{"compound": "Mo(OH)Cl₄* → MoOCl₄* + H* on the Mo/N-terminated β-Mo₂N(001) surface", "method": "RPBE//rev-vdW-DF2", "remark": "this method puts whole depositions too far uphill", "reaction energy (each species adsorbed separately) [eV]": -0.38}